Calculated properties

Task: estimate the DFT-r2SCAN result for rhombohedral Cu₃VSeS₃ in R3m, No. 160.
Answer: averaged LO-phonon energy E_LO 41 meV

Task: estimate the r²SCAN+U result for orthorhombic Zn₂Ni₁₁O₁₃ in Immm, No. 71.
Answer: average volume per atom 9 A^3/atom

Task: estimate the r²SCAN+U result for orthorhombic barium monoferrite (BaFe₂O₄) in Cmc2₁, No. 36 (temperature: 300 K).
Answer: third-order force as a percentage of the second-order force for classical thermal displacements 19, percentage contribution of four-phonon processes to the scattering of heat-carrying phonons 8 and percentage contribution of tunneling to thermal conductivity 15

Task: estimate the DFT-r2SCAN result for Ag3Cu3P2S8 in P1.
Answer: averaged LO-phonon energy E_LO 30 meV

Q: What does DFT-r2SCAN give for SrSi(BO3)2 in R-3 (at 300 K)?
A: The third-order force as a percentage of the second-order force for classical thermal displacements is 12, the percentage contribution of four-phonon processes to the scattering of heat-carrying phonons is 5 and the percentage contribution of tunneling to thermal conductivity is 3.

Q: What does DFT-HSE06 give for monoclinic phosphorus (P) in Pm, No. 6?
A: The electronic part of the relative permittivity (ε_el) is 7.18, the real part of the refractive index is 2.68, the optical anisotropy Δn is 1.131, the reflectance in the transparent region below the gap is 0.208 and the electronic polarisability is 3.97 Å³ per formula unit.
As measured, P (black phosphorus, Cmce) has a size of the birefringence of 0.245 (at 520 nm). As measured, P (cubic) has a refractive index of 2.12 (at 589 nm).

Task: estimate the HSE06+SOC result for holes in covellite CuS in P63/mmc.
Answer: S (900 K, doping 1e+18 cm⁻³) 15 uV/K, S (900 K, doping 1e+19 cm⁻³) 15 uV/K, S (900 K, doping 1e+20 cm⁻³) 15 uV/K and S (900 K, doping 1e+21 cm⁻³) 12 uV/K

Task: estimate the r²SCAN and r²SCAN+rVV10 result for monoclinic Mg₂Sn₂AsP₃ in C2, No. 5.
Answer: electronic part of the relative permittivity (ε_el) 8.45, ε_ionic 2.47, real part of the refractive index 2.91, optical anisotropy Δn 0.104, reflectance in the transparent region below the gap 0.238 and electronic polarisability 34.6 Å³ per formula unit

Task: estimate the DFT-r2SCAN result for SrMg6Zn6 in Immm.
Answer: ħω_max 37 meV

Q: What does HSE06+SOC give for holes in BaCuAs in P-6m2?
A: The S (600 K, doping 1e+18 cm⁻³) is 382 uV/K, the S (600 K, doping 1e+19 cm⁻³) is 281 uV/K and the S (600 K, doping 1e+20 cm⁻³) is 133 uV/K.

Task: estimate the HSE06+SOC result for electron carriers in monoclinic Bi₁₀Mo₃O₂₄ in C2, No. 5.
Answer: S (600 K, doping 1e+18 cm⁻³) -704 uV/K, S (600 K, doping 1e+19 cm⁻³) -505 uV/K, S (600 K, doping 1e+20 cm⁻³) -308 uV/K and S (600 K, doping 1e+21 cm⁻³) -117 uV/K

Task: estimate the r²SCAN+SOC result for mobile holes (h⁺) in hexagonal NaBeAs in P6₃/mmc, No. 194.
Answer: S (600 K, doping 1e+18 cm⁻³) 578 uV/K, S (600 K, doping 1e+19 cm⁻³) 382 uV/K, S (600 K, doping 1e+20 cm⁻³) 204 uV/K and S (600 K, doping 1e+21 cm⁻³) 86 uV/K

Task: estimate the r²SCAN+SOC result for electron carriers in monoclinic Li₂In₂GeS₆ in Cc, No. 9.
Answer: S (900 K, doping 1e+18 cm⁻³) -540 uV/K, S (900 K, doping 1e+19 cm⁻³) -344 uV/K and S (900 K, doping 1e+20 cm⁻³) -162 uV/K

Task: estimate the DFT-HSE06 result for Ca4Zn3F14 in P-62m.
Answer: electronic part of the relative permittivity (ε_el) 2.28, real part of the refractive index 1.51, optical anisotropy Δn 0.007, reflectance in the transparent region below the gap 0.041 and electronic polarisability 17.8 Å³ per formula unit

Q: What does r²SCAN and HSE06 give for monoclinic CoCr₂Se₃S in Cm, No. 8?
A: The electronic part of the relative permittivity (ε_el) is 10.9, the ε_ionic is 4.96, the real part of the refractive index is 3.31, the optical anisotropy Δn is 0.302, the reflectance in the transparent region below the gap is 0.287 and the electronic polarisability is 23.6 Å³ per formula unit.

Q: What does PBEsol+SOC give for hexagonal ordered Mg₂IrGe₀.₅Si₀.₅ in P6̄m2, No. 187?
A: The a-axis resistivity at 300 K is 8.9 μΩ·cm and the resistivity parallel to c at 300 K is 180 μΩ·cm.